LuAuGe (space group P63mc, hexagonal), +1% uniaxial strain along [1-100] by GGA-PBEsol -> mean transverse strain -0.359 %
27R-silicon carbide (space group R3m, rhombohedral), +3% uniaxial strain along [1-100] by HSE -> mean transverse strain -0.401 %
AlAsSiSe (space group P3m1), +2% uniaxial strain along [11-20] by HSE06+D3 -> mean transverse strain -0.577 %
ilmenite-type MgGeO3 (space group R-3), -2% uniaxial strain along [0001] by r²SCAN -> mean transverse strain 0.346 %
Ti2Rh (space group I4/mmm, tetragonal), -2% uniaxial strain along [001] by r²SCAN -> mean transverse strain 0.579 %
CdZn4Se2Te3 (space group R3m), -1% uniaxial strain along [1-100] by HSE -> mean transverse strain 0.286 %
Cd3HgS2Te2 (space group P3m1, trigonal), +2% uniaxial strain along [0001] by r²SCAN -> mean transverse strain -0.608 %
In3AlAs2Sb2 (space group P3m1, trigonal), +2% uniaxial strain along [0001] by r²SCAN -> mean transverse strain -0.424 %
AgAlS2 (space group R-3m), -1.2% uniaxial strain along [1-100] by HSE -> mean transverse strain 0.264 %
magnesium boron nitride (space group P4/mmm, tetragonal), +2.4% uniaxial strain along [110] by r²SCAN -> mean transverse strain -0.649 %
ordered Sn0.25Si0.75 (space group P3m1, trigonal), -1% uniaxial strain along [0001] by r²SCAN -> mean transverse strain 0.152 %
Sn2TaNbO7 (space group Cm), +3% uniaxial strain along [001] by r²SCAN -> mean transverse strain -0.842 %
Sn2PbSi (space group P-6m2, hexagonal), -3% uniaxial strain along [0001] by r²SCAN -> mean transverse strain 0.719 %
3R-molybdenum diselenide (space group R3m, rhombohedral), -2% uniaxial strain along [11-20] by HSE06+D3 -> mean transverse strain 0.439 %
DyTi2Co2 (space group I4/mmm, tetragonal), +0.75% uniaxial strain along [100] by GGA-PBEsol -> mean transverse strain -0.250 %
In3Al2Sb2As3 (space group R3m), -1% uniaxial strain along [1-100] by r²SCAN -> mean transverse strain 0.275 %
PdAu2Sn4 (space group R-3m, rhombohedral), +3% uniaxial strain along [0001] by r²SCAN -> mean transverse strain -1.027 %
LiScSn2O6 (space group R3), +1.2% uniaxial strain along [0001] by HSE -> mean transverse strain -0.293 %
VCrIr3Mn3 (space group P-6m2, hexagonal), -1% uniaxial strain along [11-20] by GGA-PBEsol -> mean transverse strain 0.271 %
Al4NSb3 (space group I-42m, tetragonal), +1.5% uniaxial strain along [110] by r²SCAN -> mean transverse strain -0.410 %
palladium selenate (space group C2/c, monoclinic), +3.6% uniaxial strain along [100] by GGA-PBEsol -> mean transverse strain -2.136 %
Ga4P2AsSb (space group P3m1, trigonal), -1% uniaxial strain along [1-100] by r²SCAN -> mean transverse strain 0.233 %
Ga3AlAs2Sb2 (space group R3m, rhombohedral), +2% uniaxial strain along [1-100] by GGA-PBEsol -> mean transverse strain -0.521 %
Li7TaO6 (space group R3, rhombohedral), +1.2% uniaxial strain along [0001] by r²SCAN -> mean transverse strain -0.331 %